First-principles data

Within r2SCAN+rVV10, monoclinic (P21/c) HfO2 with Lu on 6.25% of the cation sites and Nb on 6.25% of the cation sites (stress-free, one quasi-random Hf28Lu2Nb2O64 cell) is found to have a mean Born effective charge of Lu of 3.86 e, a mean Born effective charge of Hf of 5.17 e, a mean Born effective charge of Nb of 6.18 e and a mean Born effective charge of O of -2.57 e.